First-principles data

DFT (LDA) predicts that In2 N6 Sc1 Y3 [No. 47] (remark: doubtful: it includes the strain energy of another functional's geometry) has an alloy formation enthalpy from the Pmmm parent compounds YScN2 and YInN2 of 25.01 meV atom⁻¹. DFT-HSE06 gives In1 N6 Sc2 Y3 [No. 25] (remark: doubtful: it includes the strain energy of another functional's geometry) an alloy formation enthalpy from the Pmmm parent compounds YScN2 and YInN2 of 8.319 meV atom⁻¹.